Computed values

crystal	space group	system	functional	remark	result
lithium- and indium-codoped wurtzite ZnO, with 16.7% and 16.7% of cation sites occupied, respectively	-	no applied stress, one SQS realization with cell contents Zn32Li8In8O48	r2SCAN	not checked against measurements	electromechanical coupling coefficient k_t² 23.3 %
amorphous In-Ga-Zn-O (In:Ga:Zn = 4:1:1)	-	O atom (neighbours In at 2.02 Å (which has 5 O), In at 2.06 Å (6 O), In at 2.20 Å (6 O)), non-defective cell, melt-quench realization 1, spectrum broadened by 1 eV, photon energies calibrated using the experimental ZnO peak	LAK with a full core hole on r2SCAN geometries	not checked against measurements; a learned potential made the glass	X-ray absorption cross-section σ at O K-edge peak 1 of 2 0.77 Mb; σ_peak (O K-edge, 2nd of 2 peaks) 0.73 Mb
GaP	-	technetium incorporated on the gallium sublattice, M_tot = 0 μ_B at q = 0, M_tot = 1 μ_B at q = -1	r2SCAN	such energies were too low in their lab check	vertical emission energy for recombination of a conduction band electron with the defect in charge state 0 0.24 eV; vertical optical transition energy for electron ionization at q = -1 0.56 eV; photon energy of vertical emission on hole capture at charge -1, if radiative 1.29 eV; E_opt (vertical), hole photoionization to the valence band from charge 0 1.61 eV
MgO	Fm-3m	Se on O's site	DD-RSH-CAM	-	ZPL of the conduction-band-to-defect transition (initial charge state +1) 6.37 eV; reorganisation energy λ for electron capture by a centre of charge +1 1.14 eV; mean energy of the phonons coupled to electron capture by a center of charge +1 72 meV; lower bound on the HR factor for electron capture at charge +1 15.7; classical activation energy for non-radiative electron capture by a centre of charge +1 6.04 eV; vertical emission energy for radiative electron capture by the +1 state 5.24 eV
amorphous In-Ga-Zn-O (In:Ga:Zn = 1:1:2)	-	O atom (bonded to 2 In and 2 Zn at 1.95 to 2.13 Å), melt-quench model no. 1, without defects	r2SCAN with semicore states	such values missed their lab check; a learned potential made the glass	¹⁷O quadrupole coupling C_Q (eQV_zz/h) 2.06 MHz
CHCHO* dissociation to C2H2* + O* at the (10-11) surface of ruthenium	-	-	r2SCAN+rVV10//rev-vdW-DF2	the same calculation in rev-vdW-DF2 missed its lab check	barrier height from the adsorbed reactant to the transition state 0.62 eV
VIr3	Pm-3m	averaged over orientations, single crystal with fully diffuse surfaces	PBEsol + a Boltzmann size-effect model	not checked against measurements; its bulk resistivity comes from a calculation that missed its lab check	295 K resistivity of a 5 nm-thick film 21.1 uOhm cm; 295 K resistivity of a 10 nm-thick film 16.2 uOhm cm; 295 K resistivity of a 20 nm-thick film 13.6 uOhm cm; 295 K resistivity of a 50 nm-thick film 12.0 uOhm cm
B4Ca2Rh5	Fmmm, no. 69	r²SCAN geometry, a < b < c setting	HSE06	-	ballistic conductance per unit area across the (111) plane 0.388 ×10¹⁵ S/m²
NH3(ads) on Mo(110) precovered with cyclopentadienyl (Cp) groups at 1.7 per nm²	-	cell cross-section 1.75 nm^2	rev-vdW-DF2	this method missed its lab check on clean surfaces; the clean surface's cell may differ in width	weakening of adsorption relative to the clean surface (positive if weaker) 0.20 eV
an isolated pair of neutral Mg and Pb atoms	-	lowest electronic state found, relative to the separate atoms	scalar-relativistic ωB97M-V	not checked against measurements; lacks spin-orbit coupling, which matters here	interaction potential at an internuclear distance of 1 Å 130.5 eV; interaction potential at an internuclear distance of 1.1 Å 84.82 eV; interaction potential at an internuclear distance of 1.2 Å 56.29 eV; interaction potential at an internuclear distance of 1.3 Å 38.05 eV; interaction potential at an internuclear distance of 1.4 Å 26.16 eV; interaction potential at an internuclear distance of 1.5 Å 18.18 eV
clean tungsten (110) surface	-	ordered monolayer of the thiol C6H6S (R-SH → RS* + ½ H2, R = phenyl), packing density 3.54 molecules/nm², 1 per supercell	optB88-vdW on rev-vdW-DF2 geometries	not checked against measurements; noisy by about 0.05 eV	substrate workfunction (WF) before SAM deposition 5.05 eV
HfO2	Pca21	Ta on Hf's site, net spin 0 μB at charge +1 and 1 μB at charge 0	HISS	such values missed their lab check	E_rel (q = +1, from the q = 0 geometry) 1.04 eV; Huang–Rhys factor for lattice relaxation after the charge-state change 0 → +1, evaluated in charge state +1 18; ħω_eff, charge state q = +1, along the +1/0 configuration coordinate 50 meV; E_rel (q = 0, from the q = +1 geometry) 1.01 eV; Huang–Rhys factor for lattice relaxation after the charge-state change +1 → 0, evaluated in charge state 0 18; ħω_eff, charge state q = 0, along the +1/0 configuration coordinate 49 meV